Simulation summary

crystal  symmetry  case  method  remark  result  expt.
zincite (zinc monoxide)  -  +1.2% [0001] uniaxial strain  r2SCAN  -  lowest zone-center optical phonon frequency (negative if imaginary) 91.81 cm-1  -
CaMgTe₄  P2₁/c, monoclinic  -  PBEsol  doubtful  lowest zone-center optical phonon frequency (negative if imaginary) 26.40 cm-1  -
Ga₃B₂N₅  I4̄m2, tetragonal  -  PET-OMat-S (machine-learned potential)  -  lowest zone-center optical phonon frequency (negative if imaginary) 128.4 cm-1  -
zinc-blende GaSb  F-43m  +0.8% biaxial strain in the (110) plane  MACE-MPA-0+D3(BJ) (machine-learned potential)  -  lowest zone-center optical phonon frequency (negative if imaginary) 205.8 cm-1  -
In₄TeSe₂S  R3m, rhombohedral  -  PBE+D3(BJ)  -  lowest zone-center optical phonon frequency (negative if imaginary) 19.53 cm-1  -
Ta2Si  I4/mcm  -  LDA  -  lowest zone-center optical phonon frequency (negative if imaginary) 110.8 cm-1  -
C11b Cr₂Al  -  -1% [110] uniaxial strain  PBEsol  -  lowest zone-center optical phonon frequency (negative if imaginary) 216.1 cm-1  -
BiSbSe₃  -  nanosheet, in-plane ε_xx = ε_yy = -1%  LDA  -  lowest zone-center optical phonon frequency (negative if imaginary) 49.72 cm-1  -
LuVS₄  I4₁/amd, tetragonal  -  PET-OMat-S+D3(BJ) (machine-learned potential)  -  lowest zone-center optical phonon frequency (negative if imaginary) -47.15 cm-1  -
ordered Hf₀.₅Zr₀.₅O₂  P4̄m2, tetragonal  biaxially strained by +1.5% in the (001) plane, cell otherwise fixed  PBEsol  -  lowest zone-center optical phonon frequency (negative if imaginary) 44.95 cm-1; mean clamped-ion dielectric constant 5.371  -
NaAlSi  P4/nmm, tetragonal  ε_biax = +1% in the (110) plane  r2SCAN  -  lowest zone-center optical phonon frequency (negative if imaginary) 104.3 cm-1  -
Ga3AlAs4  Cm  -0.5% biaxial strain in the (001) plane  MACE-MPA-0 (machine-learned potential)  -  lowest zone-center optical phonon frequency (negative if imaginary) 63.92 cm-1  -
ZrSiS  P4/nmm  +1.6% biaxial strain in the (110) plane  PET-MAD-S 1.6 (machine-learned potential)  -  lowest zone-center optical phonon frequency (negative if imaginary) 127.7 cm-1  -
InSb (indium monoantimonide)  P6₃mc, hexagonal  constrained to the GaSb lattice  r2SCAN  -  lowest zone-center optical phonon frequency (negative if imaginary) -28.51 cm-1  -
NbMoN₂  P3̄m1, trigonal  -  PBEsol  -  lowest zone-center optical phonon frequency (negative if imaginary) 198.1 cm-1  -
GaBP₂  P3m1, trigonal  ε_biax = +1% in the (0001) plane  PW91  -  lowest zone-center optical phonon frequency (negative if imaginary) 117.6 cm-1  -
ordered Cd₀.₂₅Zn₀.₇₅O  P3m1, trigonal  constrained to the MgZn₃O₄ lattice  PBEsol  -  lowest zone-center optical phonon frequency (negative if imaginary) 22.49 cm-1  -
R8 elemental silicon  R3̄, rhombohedral  under 5 GPa pressure  SCC-DFTB (tight binding)  -  lowest zone-center optical phonon frequency (negative if imaginary) 128.6 cm-1  -
HfPtS₂Se₂  Pm, monoclinic  -  PET-OMAD-S+D3(BJ) (machine-learned potential)  -  lowest zone-center optical phonon frequency (negative if imaginary) 78.26 cm-1  -
Co₂PdNi  P6̄m2, hexagonal  -  MACE-MPA-0 (machine-learned potential)  -  lowest zone-center optical phonon frequency (negative if imaginary) 95.68 cm-1  -
Li₂ZnTiH₈  P1̄, triclinic  -  PET-OMat-S (machine-learned potential)  doubtful: it relaxed to a cell whose proportions differ from the given one's by over 8%  lowest zone-center optical phonon frequency (negative if imaginary) -27.70 cm-1  -
InSbSeTe₂  Cm, monoclinic  -  PET-MAD-S 1.6+D3(BJ) (machine-learned potential)  -  lowest zone-center optical phonon frequency (negative if imaginary) 31.41 cm-1  -
CuPdSn  I4/mmm, tetragonal  -  PBE  -  lowest zone-center optical phonon frequency (negative if imaginary) 73.28 cm-1  -
anatase TiO2  I41/amd  +1% uniaxial strain along [110], other dimensions held  PBE  -  lowest zone-center optical phonon frequency (negative if imaginary) 102.2 cm-1; mean clamped-ion dielectric constant 6.740; mean long-wavelength refractive index 2.596  unstrained TiO2 (anatase, I41/amd): electronic permittivity = 6.25 (at 600 nm), refractive index = 2.6 (at 589 nm, single value)
GeO2  Pa-3  at 6 GPa  rigid-ion Morse (force field)  -  lowest zone-center optical phonon frequency (negative if imaginary) 183.2 cm-1  -
Sr₂ZrNbO₆  P4/mmm, tetragonal  -  SevenNet-l3i5 (machine-learned potential)  -  lowest zone-center optical phonon frequency (negative if imaginary) -36.35 cm-1  -
Sr2HfTiO6  I4/m  -  MACE-MPA-0 (machine-learned potential)  -  lowest zone-center optical phonon frequency (negative if imaginary) -39.67 cm-1  -
VTiC2  P-6m2  -  r2SCAN  -  lowest zone-center optical phonon frequency (negative if imaginary) 324.1 cm-1  -
Hf₂SnGeO₈  Immm, orthorhombic  under 5 GPa pressure  PBEsol  -  lowest zone-center optical phonon frequency (negative if imaginary) 25.95 cm-1  -
Ga₂AlAs₃  P3m1, trigonal  -  PET-OMAD-S+D3(BJ) (machine-learned potential)  -  lowest zone-center optical phonon frequency (negative if imaginary) 50.45 cm-1  -
Hf₃Ti₃AuAl₂  Amm2, orthorhombic  -  MACE-MPA-0 (machine-learned potential)  -  lowest zone-center optical phonon frequency (negative if imaginary) 57.49 cm-1  -
ordered MgS₀.₅Te₀.₅  P3m1, trigonal  -  PET-OMAD-S (machine-learned potential)  -  lowest zone-center optical phonon frequency (negative if imaginary) 54.73 cm-1  -